formula  space group  measured  functional  magnetization M [μB/atom]
InGa2AlO6  P-1  -  r2SCAN meta-GGA  0.00
CuIn3Sb2Te2  P-4m2  -  r2SCAN+rVV10  0.00
LaGaTe2  P21/m  -  r2SCAN+rVV10  0.00
ordered PbTe0.75Se0.25  P2/c  -  r2SCAN+rVV10  0.00
LuBi3O6  R-3  -  r2SCAN meta-GGA  0.00
LiMgSb  P63mc  -  r2SCAN meta-GGA  0.00
Ta2Fe3Ge  P63/mmc  -  r2SCAN meta-GGA  0.00
Th4CS3  Cmmm  -  r2SCAN meta-GGA  0.00
orthorhombic perovskite SrTcO3  Pnma  -  r2SCAN meta-GGA  0.00
aeschynite-type YCrWO6  -  -  r2SCAN meta-GGA  0.00
Bi(SO4)F  C2/m  -  r2SCAN meta-GGA  0.00
B1 magnesium selenide  -  -  r2SCAN meta-GGA  0.00
CuTaO3  R-3c  -  r2SCAN meta-GGA  0.00
L12 Ni3Pt  Pm-3m  saturation moment per atom = 0.415 μB (Cu3Au type, 0 K, ordered state)  r2SCAN meta-GGA  0.71
CaAl2Ge2  P-3m1  -  r2SCAN meta-GGA  0.00
CsSc5Se8  C2/m  -  r2SCAN meta-GGA  0.00
pyrochlore scandium disilicate  Fd-3m  -  r2SCAN meta-GGA  0.00
Mn3Sn(PO4)4  Pm  -  r2SCAN+U  0.00
Rb2Li2SiO4  P-1  -  r2SCAN meta-GGA  0.00
MgAl2Se4  I-4  -  r2SCAN+rVV10  0.00
LiSrAs  Pnma  -  r2SCAN meta-GGA  0.00
V5Te8  C2/m  -  r2SCAN meta-GGA  0.71
K2HgSiTe4  I-42m  -  r2SCAN+rVV10  0.00
Fe5Ni7  P4/mmm  -  r2SCAN meta-GGA  1.61